First-principles data

According to r2SCAN, nickel tin arsenide (Ni12Sn3As) (P4/mmm) has a CIELAB lightness L* of 84, an a* (CIELAB colour) of 0.00, a color parameter b* of 12 and a C* value in CIELAB color space of 12. According to r2SCAN+U, lithium thallium copper fluoride (LiTlCuF6) (C2/c) has a copper electric field gradient (V_zz) of 29.0 ×10²¹ V/m², a η_Q(Cu) of 0.04, a size of the Cu NMR quadrupolar coupling C_Q of 154 MHz and a max. NQR freq. (Cu) of 77.2 MHz.